Calculated properties

crystal & space group & method & absolute local spin moment on Mn including SOC [μ_B] & absolute local spin moment on Pu including SOC [μ_B] \\
\hline
monoclinic Ac3Mn2PuN6 & C2/m & r2SCAN meta-GGA & 1.99 & 3.42 \\